[B3LYP-D4/C-PCM] third intermediate in the aqueous cleavage of the Si-N bond of Si(NH2)3-NHSiF3 (a cluster model of silicon nitride) by water (helped by H3PO4), 3 further explicit waters, etchant at 1 mol/L, associative path; at this point: adduct: Si-N bond distance (bond to the leaving group) = 1.754 Å, Si-O bond length (entering group) = 1.665 Å, ∠(new bond, bond to LG) = 113 degrees
[B3LYP-D4/C-PCM] fourth intermediate in the aqueous cleavage of the Si-N bond of Si(NHSiH3)2(OH)-NHSiH3 (a cluster model of silicon nitride) by HF with H3PO4, 3 further explicit waters, etchant at 1 mol/L, its parts already together, associative path; at this point: adduct: Si-N bond distance (bond to the leaving group) = 1.793 Å, Si-F bond length (entering group) = 1.724 Å, ∠(new bond, bond to LG) = 90 degrees
[B3LYP-D4/C-PCM] first transition state for cleavage of the Si-N bond in the silicon nitride cluster model Si(NH2)3-NHSiF3 by aqueous OH⁻, 3 further explicit waters, etchant at 1 mol/L, associative path; at this point: Si-O forms and H transfer: Si-N bond distance (bond to the leaving group) = 1.802 Å, magnitude of the imaginary frequency ν‡ = 168 cm⁻¹, Si-O distance (forming bond) = 2.287 Å, bond angle between the attacking and departing groups = 179 degrees
[B3LYP-D4/C-PCM] intermediate 1 for Si-N scission in Si(NH2)2F-NHSiH3 (Si3N4 cluster model) by aqueous HF2⁻, 1 further explicit water, etchant at 1 mol/L, associative path; at this point: adduct: Si-N bond distance (bond to the leaving group) = 1.745 Å
[B3LYP-D4/C-PCM] first intermediate along the Si–N bond-breaking pathway for Si(NH2)2F-NHSiH3 (SiN_x cluster model) + H3PO4 in water, 3 further explicit waters, etchant at 1 mol/L, associative path; at this point: adduct: Si-N bond distance (bond to the leaving group) = 1.723 Å, Si-O bond length (entering group) = 1.706 Å, ∠(new bond, bond to LG) = 117 degrees
[B3LYP-D4/C-PCM] second intermediate that forms as water, with the help of H3PO4, splits the Si–N bond of the silicon nitride model cluster SiF3-N(SiH3)2 in aqueous solution, 3 further explicit waters, etchant at 1 mol/L, associative path; at this point: adduct: Si-N bond distance (bond to the leaving group) = 1.769 Å, Si-O bond length (entering group) = 1.670 Å, ∠(new bond, bond to LG) = 122 degrees
[B3LYP-D4/C-PCM] second intermediate in the aqueous cleavage of the Si-N bond of Si(OSi(OH)3)(OH)2-NHSiH3 (a cluster model of nitride with silica on it) by F⁻, 3 further explicit waters, etchant at 1 mol/L, associative path; at this point: adduct: Si-N bond distance (bond to the leaving group) = 1.972 Å, Si-F bond length (entering group) = 1.735 Å, ∠(new bond, bond to LG) = 177 degrees
[B3LYP-D4/C-PCM] fourth transition state in the aqueous cleavage of the Si-N bond of Si(NH2)2F-NHSiH3 (a cluster model of silicon nitride) by HF2⁻ with NH4⁺, 3 further explicit waters, etchant at 1 mol/L, its parts already together, associative path; at this point: H transfer: Si-N bond distance (bond to the leaving group) = 1.919 Å, magnitude of the imaginary frequency ν‡ = 38 cm⁻¹
[B3LYP-D4/C-PCM] third intermediate in the aqueous cleavage of the Si-N bond of Si(NHSiH3)2F-NHSiH3 (a cluster model of silicon nitride) by water (helped by H3PO4), 3 further explicit waters, etchant at 1 mol/L, associative path; at this point: adduct: Si-N bond distance (bond to the leaving group) = 1.946 Å, Si-O bond length (entering group) = 1.672 Å, ∠(new bond, bond to LG) = 87 degrees
[B3LYP-D4/C-PCM] fourth transition state in the aqueous cleavage of the Si-N bond of Si(NH2)2F-N(SiH3)2 (a cluster model of silicon nitride) by water, 3 further explicit waters, in pure water, associative path; at this point: Si-O forms and H transfer: Si-N bond distance (bond to the leaving group) = 1.748 Å, magnitude of the imaginary frequency ν‡ = 59 cm⁻¹, Si-O distance (forming bond) = 2.839 Å, bond angle between the attacking and departing groups = 173 degrees
[B3LYP-D4/C-PCM] first intermediate in the aqueous cleavage of the Si-N bond of Si(NH2)2F-NHSiH3 (a cluster model of silicon nitride) by water, 3 further explicit waters, in pure water, associative path; at this point: adduct: Si-N bond distance (bond to the leaving group) = 1.732 Å, Si-O bond length (entering group) = 2.038 Å, ∠(new bond, bond to LG) = 87 degrees
[B3LYP-D4/C-PCM] the second transition state in the aqueous cleavage of the Si-N bond of SiF3-NH2 (a cluster model of silicon nitride) by water, 3 further explicit waters, in pure water, associative path; at this point: H transfer: Si-N bond distance (bond to the leaving group) = 1.731 Å, magnitude of the imaginary frequency ν‡ = 496 cm⁻¹
[B3LYP-D4/C-PCM] second intermediate in the aqueous cleavage of the Si-N bond of Si(NH2)(OH)2-N(SiH3)2 (a cluster model of silicon nitride) by water, 3 further explicit waters, in pure water, associative path; at this point: adduct: Si-N bond distance (bond to the leaving group) = 2.025 Å
[B3LYP-D4/C-PCM] intermediate in the aqueous cleavage of the Si-N bond of Si(OH)2-NH in the ring Si(OH)2NH(SiH2NH)2 (a cluster model of silicon nitride) by HF2⁻, 3 further explicit waters, etchant at 1 mol/L, associative path; at this point: adduct: Si-N bond distance (bond to the leaving group) = 1.978 Å, Si-F bond length (entering group) = 1.722 Å, ∠(new bond, bond to LG) = 175 degrees
[B3LYP-D4/C-PCM] INT2 for Si–N cleavage by H3PO4 in the SiBN cluster model Si(NH2)3-NHBH2 in aqueous solution, 3 further explicit waters, etchant at 1 mol/L, associative path; at this point: adduct: Si-N bond distance (bond to the leaving group) = 2.060 Å, Si-O bond length (entering group) = 1.642 Å, ∠(new bond, bond to LG) = 89 degrees
[B3LYP-D4/C-PCM] first intermediate in the aqueous cleavage of the Si-N bond of Si(NH2)2(OH)-NH2 (a cluster model of silicon nitride) by acid hydrolysis with H3O⁺, 3 further explicit waters, etchant at 1 mol/L, associative path; at this point: adduct (remark: a structure keeps a stray imaginary mode): Si-N bond distance (bond to the leaving group) = 1.960 Å